Computed values

1. GeBi2SeTe3, two-dimensional structure: rSCAN (remark: doubtful) ionization potential 5.34 eV
2. Ti2VHfO8 [Cmmm]: DFT-PBE net moment 0.08 μB per atom
3. TaNbN2 [P-6m2]: DFT-PBEsol density of states within about 0.4 eV of the Fermi level 0.095 states/eV per atom, energy relative to the Amm2 order with 58% unlike pairs -0.151 meV/atom
4. Al6PAs3Sb2 [Pmm2]: DFT-PBE (remark: doubtful: it includes the strain energy of another functional's geometry) energy of formation -0.36 eV per atom